DFT results

Task: estimate the revPBE result for Mn6Co2CN [P4/mmm] (in the unit cell of Mn6Hg2CN).
Answer: mean density of states in a window of roughly ±0.2 eV centred on E_F 0.893 states/eV per atom, spin polarisation in the vicinity of the Fermi level -11.55 % and highest spin moment of any atom 3.245 Bohr magnetons

Q: What does vdW-DF give for ordered CdS0.5Se0.5 [R3m] (under biaxial strain of +1.5% in the (0001) plane)?
A: The computed minimum vertical band gap is 0.556 eV.

Task: estimate the PBE0@PBE result for CdGeSb2Te5 [P3m1] (under biaxial strain of +2% in the (0001) plane) (remark: doubtful: the step to a band edge, which was taken from another method's bands, may not hold here).
Answer: computed band-gap energy 1.0 eV

Task: estimate the PBEsol result for ordered Si0.125Ge0.875 [P-43m].
Answer: lowest ω_opt(Γ) (< 0 if imaginary) 70.19 cm^-1

Q: What does LAK give for CoPtNi2 [Pmmm]?
A: The net spin moment is 1.0 μ_B/atom.

Q: What does HSEsol give for a nanosheet of TiSSe (remark: doubtful: this k-mesh is coarse for a metal)?
A: The work function φ is 5.3 eV.

Task: estimate the PBEsol result for potassium trifluorostannate(II) (KSnF3) [Pm-3m] (remark: without LO-TO splitting).
Answer: highest Γ-point phonon frequency 129 cm^-1

Q: What does HSE03 give for TiGeO4 [Pnc2]?
A: The computed minimum vertical band gap is 4.133 eV.

Task: estimate the PBE result for tau-AlMn.
Answer: speed of sound (longitudinal, polycrystalline) 6.861 km/s, speed of sound (shear waves, polycrystal) 4.023 km/s and θ_D from elastic constants 561.6 K

Q: What does rev-vdW-DF2 give for PtP2SnSe6 [C2] (+0.5% uniaxial strain along [001])?
A: The computed band-gap energy is 0.6 eV.

Task: estimate the PBEsol result for potassium lutetium sulfide (KLuS2) [R-3m] (under biaxial strain of -1.5% in the (10-10) plane).
Answer: lowest ω_opt(Γ) (< 0 if imaginary) 105.7 cm^-1, average ε_∞ 5.226 and long-wavelength index of refraction (isotropic average) 2.286

Task: estimate the HSE06 result for MgSc2GeO6 [P21/c] (at p = 15 GPa).
Answer: computed band-gap energy 6.6 eV

Task: estimate the PBEsol result for ZrV3Si2Ge2 [Pm].
Answer: average distance from the V site to its 7 nearest neighbors 2.583 Å

Task: estimate the PBE result for ordered NiGe0.5Si0.5 [Pmc21].
Answer: cell volume per atom 13 A^3/atom

Q: What does RPBE+D3 give for LiF [Fm-3m] (+1% biaxial strain in the (001) plane, other dimensions held)?
A: The E_strained − E_unstrained is 0.050 meV/atom and the average of the two in-plane principal stresses (tension taken as positive) is 1.240 GPa.

Task: estimate the PBE+U result for Gd2Ga2Ge5 [C2/m].
Answer: cell length a 8.351 Å, unit-cell edge length b 8.614 Å, c-axis lattice parameter 10.74 Å and conventional unit-cell parameter β 101.6 deg